With DFT-r2SCAN, we obtain for Si on Hf's site next to Sr on Hf's site in monoclinic HfO2 (P21/c) (charge -2) (remark: such values missed their lab check) an O 1s binding energy shift from the defect-free crystal in the initial-state approximation, for one atom 1.4 Å from the defect centre (lower value of 2 site types at this distance) of -0.37 eV, an initial-state ΔEB(O 1s) w.r.t. perfect crystal (one atom at r = 1.4 Å from defect center, higher-valued of 2 site types at this r) of -0.23 eV, an O 1s binding energy shift relative to defect-free bulk in the initial-state approximation (single atom 2.4 Å from the defect centre) of 0.12 eV, an O 1s binding energy shift relative to defect-free bulk in the initial-state approximation (single atom 2.7 Å from the defect centre) of -0.59 eV, an O 1s binding energy shift relative to defect-free bulk in the initial-state approximation (single atom 2.8 Å from the defect centre) of -1.14 eV and an O 1s binding energy shift relative to defect-free bulk in the initial-state approximation (single atom 3.0 Å from the defect centre) of 0.07 eV.
With DFT-r2SCAN, we obtain for a nearest-neighbor H_i–V_O pair in cubic Y2O3 (Ia-3) (net charge +1 e) (remark: such values missed their lab check; the H fills the vacancy) an O 1s binding energy shift relative to defect-free bulk in the initial-state approximation (single atom 4.6 Å from the defect centre) of 0.41 eV.
With DFT-r2SCAN, we obtain for P on Ge's site next to a vacancy of Ge in α-quartz GeO2 (P3121) (charge -1) (remark: such values missed their lab check) an O 1s binding energy shift relative to defect-free bulk in the initial-state approximation (single atom 5.0 Å from the defect centre) of -0.80 eV, an O 1s binding energy shift relative to defect-free bulk in the initial-state approximation (single atom 5.2 Å from the defect centre) of -0.81 eV and an O 1s binding energy shift relative to defect-free bulk in the initial-state approximation (single atom 5.7 Å from the defect centre) of -1.46 eV.
Calculations on a nearest-neighbor Y_Zr–Mg_Hf pair in HfZrO4 (Pc) (-1 charge state, polar o-phase, Hf and Zr ordered on alternate (001) planes) with DFT-r2SCAN (remark: such values missed their lab check) yield an O 1s binding energy shift relative to defect-free bulk in the initial-state approximation (single atom 1.2 Å from the defect centre) of 2.12 eV, an O 1s binding energy shift relative to defect-free bulk in the initial-state approximation (single atom 2.0 Å from the defect centre) of 1.95 eV, an O 1s binding energy shift relative to defect-free bulk in the initial-state approximation (single atom 2.1 Å from the defect centre) of -0.58 eV, an O 1s binding energy shift relative to defect-free bulk in the initial-state approximation (single atom 2.2 Å from the defect centre) of -0.43 eV, an O 1s binding energy shift relative to defect-free bulk in the initial-state approximation (single atom 2.7 Å from the defect centre) of -0.43 eV and an O 1s binding energy shift relative to defect-free bulk in the initial-state approximation (single atom 2.8 Å from the defect centre) of -0.22 eV.
With DFT-r2SCAN, we obtain for a nearest-neighbor Mo_In–Mg_In pair in c-In2O3 (+2 charge state, at the In site coordinated by 6 O (2.18 Å) and the one coordinated by 6 O (2.13–2.23 Å)) (remark: such values missed their lab check) an O 1s binding energy shift relative to defect-free bulk in the initial-state approximation (single atom 3.0 Å from the defect centre) of 1.66 eV, an initial-state O 1s core-level binding energy shift relative to the pristine crystal, averaged over 2 atoms at 3.5 Å from the defect center (lower value of 2 inequivalent site types at that distance) of 0.04 eV and an initial-state ΔEB(O 1s) w.r.t. perfect crystal (one atom at r = 3.5 Å from defect center, higher-valued of 2 site types at this r) of 1.59 eV.
Calculations on a nearest-neighbor V_O–Sc_Mg pair in rock-salt MgO (net charge +1 e) with DFT-r2SCAN (remark: such values missed their lab check) yield an O 1s binding-energy shift from the defect-free crystal in the initial-state approximation (average of 4 atoms 2.3 Å from the defect center) of 0.93 eV, an initial-state O 1s core-level binding energy shift relative to the pristine crystal, averaged over 4 atoms at 3.2 Å from the defect center (lower value of 2 inequivalent site types at that distance) of 0.40 eV, an initial-state ΔEB(O 1s) w.r.t. perfect crystal (one atom at r = 3.2 Å from defect center, higher-valued of 2 site types at this r) of 0.88 eV and an O 1s binding energy shift relative to defect-free bulk in the initial-state approximation (single atom 3.8 Å from the defect centre) of 0.38 eV.
With DFT-r2SCAN, we obtain for Ca on Zr's site next to N on O's site in monoclinic ZrO2 (P21/c) (charge +3, on the O site with 3 Zr at 2.05 to 2.16 Å) (remark: such values missed their lab check) an O 1s binding energy shift relative to defect-free bulk in the initial-state approximation (single atom 4.6 Å from the defect centre) of 0.78 eV and an O 1s binding energy shift relative to defect-free bulk in the initial-state approximation (single atom 5.5 Å from the defect centre) of 0.88 eV.